Q: What does LC-ωPBE-D3(BJ)/SMD//B3LYP-D4 give for water attack on SiH2(OH)–OSiH3 (molecular model of hydridosilsesquioxane) in the aqueous phase with cleavage of the Si–O bond (model with 3 extra explicit waters, reacting associatively in pure water) (remark: this method missed its lab check)?
A: The overall free-energy barrier ΔG‡ (25 °C, largest climb from the reactants or any earlier minimum) is 84.9 kJ mol⁻¹ and the log10 of the reaction rate per bond in 1/s from the Eyring equation for pure water at 25 °C is -2.1.

Task: estimate the r2SCAN-D4/SMD//B3LYP-D4 result for the aqueous cleavage of the Si-N bond of Si(NH2)2-NH in the ring Si(NH2)2NH(SiH2NH)2 (a cluster model of silicon nitride) by OH⁻ (3 further explicit waters, etchant at 1 mol/L, associative path) (remark: this method missed its lab check; ωB97M-V's Si-N barriers are far below those from measured etch rates).
Answer: overall free-energy barrier ΔG‡ (25 °C, largest climb from the reactants or any earlier minimum) 57.7 kJ mol⁻¹ and log10 of the reaction rate per bond in 1/s from the Eyring equation at 25 °C with 1 M etchant 2.7

Q: What does DLPNO-CCSD(T)/CBS//B3LYP-D4 plus ωB97M-V/SMD solvation give for the aqueous cleavage of the Si-Ge bond of SiHF2-GeH3 (a cluster model of SiGe) by F⁻ (3 further explicit waters, etchant at 1 mol/L, an alternative to the lowest path found, associative path) (remark: this method missed its lab check; rough, as a constrained structure stands in for a saddle; ωB97M-V's barriers for Ge and SiGe are far above those from measured etch rates)?
A: The overall free-energy barrier ΔG‡ (25 °C, largest climb from the reactants or any earlier minimum) is 49.3 kJ mol⁻¹.

Q: What does ωB97M-V/SMD//B3LYP-D4 give for aqueous-phase scission of the silicon–germanium bond in Si(GeH3)F2-GeH3 (a molecular model for SiGe) by HF (3 additional explicit waters, etchant concentration 1 mol/L, associative mechanism, alternative to the lowest-energy path located) (remark: this method missed its lab check; ωB97M-V's barriers for Ge and SiGe are far above those from measured etch rates)?
A: The overall free-energy barrier ΔG‡ (25 °C, largest climb from the reactants or any earlier minimum) is 64.2 kJ mol⁻¹.

Q: What does ωB97M-V/SMD//B3LYP-D4 give for Si–N bond scission by N(CH3)4⁺/OH⁻ in water for the Si(OH)3-NH2 cluster model of silicon nitride (microsolvated by 3 additional H2O, c(preassociated etchant) = 1 mol/L, competing associative path, not the lowest path found) (remark: this method missed its lab check; ωB97M-V's Si-N barriers are far below those from measured etch rates)?
A: The overall free-energy barrier ΔG‡ (25 °C, largest climb from the reactants or any earlier minimum) is 60.5 kJ mol⁻¹.

Task: estimate the ωB97M-V/SMD//B3LYP-D4 result for Ti–O scission by 2 HF(aq) in the Ti(OH)3-OTi(OH)3 cluster representing TiO2 (+3 explicit H2O, 1 M etchant in already associated form, alternative to the lowest route found, entering ligand binds the metal first) (remark: this method missed its lab check; the metal has fewer neighbors than in many solids, so may react far more easily than its film; the metal may hold too few waters; ωB97M-V's barriers on metals are below measured ones; forms with a further bridge, which can be much lower, were left out).
Answer: overall free-energy barrier ΔG‡ (25 °C, largest climb from the reactants or any earlier minimum) 37.0 kJ mol⁻¹

Task: estimate the LC-ωPBE-D3(BJ)/SMD//B3LYP-D4 result for aqueous-phase scission of the silicon–germanium bond in Si(GeH3)3-GeH3 (a molecular model for SiGe) by the OH⁻ ion (plus 3 explicit H2O, etchant conc. 1 M, proceeding associatively) (remark: this method missed its lab check; ωB97M-V's barriers for Ge and SiGe are far above those from measured etch rates).
Answer: overall free-energy barrier ΔG‡ (25 °C, largest climb from the reactants or any earlier minimum) 74.1 kJ mol⁻¹ and log10 of the reaction rate per bond in 1/s from the Eyring equation at 25 °C with 1 M etchant -0.2

Q: What does LC-ωPBE-D3(BJ)/SMD//B3LYP-D4 give for the aqueous cleavage of the Si-O bond of SiF3-OGe(OH)3 (a cluster model of SiGe's oxide) by acid hydrolysis with H3O⁺ (3 further explicit waters, etchant at 1 mol/L, associative path) (remark: this method missed its lab check; probably too high, as the hydronium must stay beside the bond)?
A: The overall free-energy barrier ΔG‡ (25 °C, largest climb from the reactants or any earlier minimum) is 64.6 kJ mol⁻¹ and the log10 of the reaction rate per bond in 1/s from the Eyring equation at 25 °C with 1 M etchant is 1.5.

Task: estimate the ωB97M-V/C-PCM//B3LYP-D4 result for the aqueous cleavage of the Si-Si bond of Si(AsH2)(SiH3)(OH)-SiH3 (a cluster model of silicon with arsenic) by F⁻ (3 further explicit waters, etchant at 1 mol/L, an alternative to the lowest path found, associative path) (remark: this method missed its lab check).
Answer: overall free-energy barrier ΔG‡ (25 °C, largest climb from the reactants or any earlier minimum) 59.1 kJ mol⁻¹

Q: What does r2SCAN-D4/SMD//B3LYP-D4 give for the aqueous cleavage of the Ti-N bond of Ti(NH2)3-NHTi(NH2)3 (a cluster model of a nitrogen-rich nitride of Ti) by H2O2 (keeping its O-O bond) (3 additional explicit waters, etchant concentration 1 mol/L, via initial coordination of the entering group to the metal) (remark: this method missed its lab check; another path, with a much lower barrier, may be taken instead; the metal has fewer neighbors than in many solids, so may react far more easily than its film; the metal may hold too few waters; ωB97M-V's barriers on metals are below measured ones; forms with a further bridge, which can be much lower, were left out)?
A: The overall free-energy barrier ΔG‡ (25 °C, largest climb from the reactants or any earlier minimum) is 37.0 kJ mol⁻¹ and the log10 of the reaction rate per bond in 1/s from the Eyring equation at 25 °C with 1 M etchant is 6.3.

Q: What does PBE0-D3(BJ)/SMD//B3LYP-D4 give for the aqueous cleavage of the Si-O bond of Si(OH)2-O in the ring Si(OH)2O(SiH2O)4 (a cluster model of SiO2) by water (helped by H3PO4) (3 further explicit waters, etchant at 1 mol/L, a second alternative to the lowest path found, associative path) (remark: this method missed its lab check)?
A: The overall free-energy barrier ΔG‡ (25 °C, largest climb from the reactants or any earlier minimum) is 89.8 kJ mol⁻¹.

Q: What does ωB97M-V/C-PCM//B3LYP-D4 give for the aqueous cleavage of the Si-O bond of Si(CH3)3-OSi(OH)3 (a cluster model of a silylated oxide or low-k film) by H3PO4 with H3O⁺ (3 additional explicit water molecules, 1 M preassociated etchant, direct pathway without adduct formation) (remark: this method missed its lab check)?
A: The overall free-energy barrier ΔG‡ (25 °C, largest climb from the reactants or any earlier minimum) is 96.6 kJ mol⁻¹ and the per-bond log10 TST rate (rate in s⁻¹) for 1 M preassociated etchant at T = 25 °C is -4.1.

Task: estimate the ωB97M-V/C-PCM//B3LYP-D4 result for the aqueous cleavage of the W-O bond of WO2(OH)-OWO2OH (a cluster model of WO3) by OH⁻ (no further explicit waters, etchant at 1 mol/L, hydrolysis) (remark: this method missed its lab check; the metal has fewer neighbors than in many solids, so may react far more easily than its film; the metal may hold too few waters; with so few waters the separated reactants lie too high, so the etchant seems too reactive; ωB97M-V's barriers on metals are below measured ones; forms with a further bridge, which can be much lower, were left out).
Answer: overall free-energy barrier ΔG‡ (25 °C, largest climb from the reactants or any earlier minimum) 23.2 kJ mol⁻¹ and log10 of the reaction rate per bond in 1/s from the Eyring equation at 25 °C with 1 M etchant 8.7

Task: estimate the r2SCAN-D4/SMD//B3LYP-D4 result for aqueous-phase scission of the indium–arsenic bond in In(OH)2(H2O)-AsH2 (a molecular model for InAs) by the OH⁻ ion (3 further explicit waters, etchant at 1 mol/L, an alternative to the lowest path found, hydrolysis) (remark: this method missed its lab check; the metal has fewer neighbors than in many solids, so may react far more easily than its film; the metal may hold too few waters; ωB97M-V's barriers on metals are below measured ones).
Answer: overall free-energy barrier ΔG‡ (25 °C, largest climb from the reactants or any earlier minimum) 103.2 kJ mol⁻¹

Task: estimate the LC-ωPBE-D3(BJ)/SMD//B3LYP-D4 result for Si–O bond cleavage in the low-k organosilicate cluster model Si(CH3)3–OSiH3 by two HF molecules in aqueous solution (3 additional explicit water molecules, 1 M preassociated etchant, direct pathway without adduct formation) (remark: this method missed its lab check).
Answer: overall free-energy barrier ΔG‡ (25 °C, largest climb from the reactants or any earlier minimum) 91.9 kJ mol⁻¹ and per-bond log10 TST rate (rate in s⁻¹) for 1 M preassociated etchant at T = 25 °C -3.3

Task: estimate the ωB97M-V/SMD//B3LYP-D4 result for aqueous Ge-H bond oxidation with AcOOH as the oxidant in the Ge(SiH3)2F-H cluster used to model SiGe (extra explicit H2O: 3, etchant: 1 M, path: alternative to the lowest found, mechanism: one-step oxidation) (remark: this method missed its lab check; probably too high, as this functional overestimates saddles with a long O-O bond; ωB97M-V's barriers for Ge and SiGe are far above those from measured etch rates).
Answer: overall free-energy barrier ΔG‡ (25 °C, largest climb from the reactants or any earlier minimum) 128.1 kJ mol⁻¹